First-principles data

crystal  space group  case  method  result
monoclinic Al1 Ni2 Pt6  C2/m, #12  (001)-oriented surface, 7.7 Å film  DFT (PBEsol)  work function φ 5.3 eV
tetragonal Cs1 Na1 Po1  P4/nmm, #129  (100)-oriented surface, 5.4 Å film  HSEsol  calculated VBM–CBM gap 2.1 eV